DFT results

amorphous In-Ga-Zn-O (In:Ga:Zn = 1:3:2), Zn atom (neighbours O at 1.89, 1.97 and 2.01 Å; nearest metal In at 2.77 Å; 4.78 Å from the defect) with the most spin in its sphere at an O vacancy holding one H (charge 0; as H on metal; the missing O was bonded to 1 In, 1 Ga and 2 Zn; nearest metals Ga at 1.6 Å, Zn at 1.9 Å, In at 2.6 Å, Zn at 2.6 Å and Zn at 3.6 Å) by LAK on r2SCAN geometries (remark: not checked against measurements; a learned potential made the glass; it may ionize in a larger cell; the isotropic part lacks core polarization; this form is never the stable one in HSE06) -> isotropic ⁶⁷Zn hyperfine coupling 390 MHz, principal ⁶⁷Zn hyperfine value (smallest in size) 377 MHz, principal ⁶⁷Zn hyperfine value (middle in size) 380 MHz, principal ⁶⁷Zn hyperfine value (largest in size) 414 MHz
bare TiN(100), F atom (in C4F6; bonded to C; F-C 1.35 Å; one of 2 alike) of reacted octafluorocyclobutane (split into C4F6 (on Ti) and 2 × F (on Ti)), coverage 0.86 per nm² by PBEsol ΔSCF on r2SCAN+rVV10 geometries (remark: not checked against measurements; other products may be lower; a charge-transfer final state, so the main line may lie higher) -> core-level F 1s binding-energy shift (relative to F bonded to C in gaseous C4F8, after adding the adsorbate-free surface's work function) -3.18 eV
gas-phase reaction WF5Cl → WF4Cl + F by ωB97M(2)//PBE0-D3(BJ) -> bond dissociation enthalpy at 298 K 450.4 kJ/mol
antipolar Pbca Hf<sub>0.5</sub>Zr<sub>0.5</sub>O<sub>2</sub> (100) slab in vacuum (6 cation layers), indexed on a 10.0 × 5.2 × 5.1 Å cell, Hf and Zr in alternate planes, in-plane lattice relaxed, with areas as cut, bare by r2SCAN+rVV10 (remark: the same calculation in HSE06 missed its lab check; the k-mesh can miss a band edge) -> ionisation energy (from the bulk band edge, mean of both faces) 7.94 eV
hydroxylated α-cristobalite SiO<sub>2</sub>(101) with 4.9 single silanols per nm², reaction O-H* + MoOCl4 → O-MoOCl3* + HCl (first ligand exchange), 1.63 nm² cell by r2SCAN+rVV10 -> Bader charge of the reacting O atom at the transition state -1.39 e, Bader charge of the reacting H atom at the transition state 0.54 e, Bader charge of the reacting Mo atom at the transition state 2.47 e, Bader charge of the reacting Cl atom at the transition state -0.61 e
Si(OH)<sub>3</sub>-OAs(OH)<sub>2</sub> + HF<sub>2</sub>⁻ reaction in water (Si–O cleavage, cluster model of arsenic-doped oxide), 3 further explicit waters, etchant at 1 mol/L, associative path by B3LYP-D4/C-PCM (remark: this method missed its lab check) -> Gibbs energy rise at 25 °C (between the two points that set ωB97M-V's barrier) 49.1 kJ/mol
Ta-doped 2H-WS<sub>2</sub> (P63/mmc) with 4.17% of W sites substituted (7.7×10²⁰ cm⁻³), bulk layered crystal, periodic array of neutral dopants, at the undoped r2SCAN+rVV10 lattice by r2SCAN on r2SCAN+rVV10 geometries (remark: not checked against measurements) -> change from spin-orbit coupling in the Fermi level's depth in the band (undoped host with as many holes in rigid bands) -0.001 eV
amorphous In-Ga-Zn-O (In:Ga:Zn = 2:1:1), In atom (neighbours O at 2.03, 2.17, 2.18, 2.18 and 2.20 Å; nearest metal Zn at 2.77 Å; 2.17 Å from the defect) at an O vacancy (charge +1; the missing O was bonded to 1 In, 1 Ga and 1 Zn; nearest metals Zn at 1.7 Å, Ga at 2.0 Å, In at 2.2 Å, Ga at 2.8 Å and Zn at 3.5 Å) by HSE06 on r2SCAN geometries (remark: a learned potential made the glass; it may ionize in a larger cell; this form is never the stable one in HSE06) -> net s spin on the atom (in its PAW sphere) 0.023 electrons, net p spin on the atom (in its PAW sphere) 0.031 electrons, net d spin on the atom (in its PAW sphere) 0.016 electrons